## half-Heusler TiPtGe, germanium-site bromine (BrGe), 1 out of 8
SCAN+rVV10 results
remark: doubtful: it includes the strain energy of another functional's geometry
substitution energy E_sub: 4.41 eV